r2SCAN+rVV10 predicts that an F atom (bonded to 2 Ga of the surface) of reacted NF3 (split into N2 (with N from the slab, on Ga) and 3 × F (on Ga)) on GaN(10-10) (clean surface) (1.01 nm⁻² coverage) (remark: other products may be lower) has a min. F-Ga bond length (to surface) of 1.93 Å, a max. F-Ga bond length (adsorbate-substrate) of 1.94 Å and a height z (z = 0 at the top heavy atom of the adsorbate-free surface) of -0.2 Å.